DFT results

Crystal & System & Functional & Remark & Energetically favoured charge state with E$_{F}$ at the top of the Si$_{0.75}$Ge$_{0.25}$ valence band [e] & Thermodynamically stable charge state at E$_{F}$ = E$_{CBM}$ in Si$_{0.75}$Ge$_{0.25}$ [e] \\
\hline
trivalent silicon center bonded to two Si and one Ge near the boundary between nitrided SiO$_{2}$ and Si$_{0.75}$Ge$_{0.25}$(110) biaxially strained to match silicon & 0.7 Å deep in Si$_{0.75}$Ge$_{0.25}$, measured from interface 1 & HSE & one site in one model; shallow levels aren't counted & 0.00 & -1 \\